Calculated properties

With DFT-r2SCAN, we obtain for cubic MnPt6Rh (Fm-3m, no. 225) an E_form of -0.28 eV per atom.
With DFT-r2SCAN, we obtain for cubic AuZn2Zr (F-43m, no. 216) an E_form of -0.37 eV per atom.
Calculations on orthorhombic Am2NbO7Sc (Imma, no. 74) with DFT-r2SCAN yield an E_form of -3.35 eV per atom.
With DFT-r2SCAN, we obtain for tetragonal Co4Ge6La (I-42m, no. 121) an E_form of -0.26 eV per atom.
Calculations on orthorhombic NiP2Zr3 (Pnma, no. 62) with DFT-r2SCAN yield an E_form of -1.24 eV per atom.
Calculations on cubic AlAu6Ca12 (Im-3, no. 204) with DFT-r2SCAN yield an E_form of -0.55 eV per atom.
Calculations on RaHgBr4 (I41/amd) with r2SCAN+rVV10 yield an E_form of -1.43 eV per atom.
With DFT-r2SCAN, we obtain for orthorhombic La3O6Zn (Cmc2_1, no. 36) an E_form of -3.02 eV per atom.
Calculations on tetragonal F8HgLi2Zr (I-4, no. 82) with DFT-r2SCAN yield an E_form of -3.18 eV per atom.
Calculations on triclinic C27H24FeN2 (P1, no. 1) with r2SCAN+rVV10 yield an E_form of 0.01 eV per atom.
Calculations on triclinic CuLi3Nb4O12 (P1, no. 1) with DFT-r2SCAN yield an E_form of -2.62 eV per atom.
With DFT-r2SCAN, we obtain for rhombohedral AcBiCa2O6 (R3, no. 146) an E_form of -2.57 eV per atom.
Calculations on cubic O12Sr4TaTi3 (Im-3m, no. 229) with r2SCAN+U yield an E_form of -3.43 eV per atom.
With r2SCAN+rVV10, we obtain for monoclinic OsF5 (osmium(V) fluoride) (P2_1/c, no. 14) an E_form of -1.95 eV per atom.
Calculations on cubic B7ClNi3O13 (F-43c, no. 219) with r2SCAN+U yield an E_form of -2.29 eV per atom.
Calculations on tetragonal GeMg2Ru2Sn (P4mm, no. 99) with DFT-r2SCAN yield an E_form of -0.28 eV per atom.